DFT results

At the HSE06 hybrid DFT level, Cs2KHSe2O8 (space group C2/m) (remark: doubtful: the cell and its end members may not have kept one structure) shows an energy of mixing from Cs3HSe2O8 and K3HSe2O8 in the C2/m structure of 1.952 meV/atom. According to MACE-MPA-0 (machine-learned potential), CsK2HSe2O8 (space group Cm) (remark: doubtful: the cell and its end members may not have kept one structure) has an energy of mixing from Cs3HSe2O8 and K3HSe2O8 in the C2/m structure of 8.249 meV/atom.